LDA gives RbKPdC2 (P3m1) a computed widest gap near the Fermi level of 1.440 eV and a computed gap between filled and empty levels of 1.440 eV.
r2SCAN gives a neutral Co-site vacancy in ScRhCoIn (F-43m) (32-atom simulation cell) a mean outward shift of the defect site's first shell of neighbours of -0.029 Å and a largest shift of a host atom of 0.045 Å.
HSE06 gives a (100)-oriented slab of Pd4AgSn (around 8 Å in thickness, indices relative to the ordered structure's axes) (remark: doubtful) a work function of 4.43 eV.
PBEsol gives a MnNi3Ga(110) slab (C2/c) (film thickness 7.8 Å) a surface energy of 2.24 J/m2.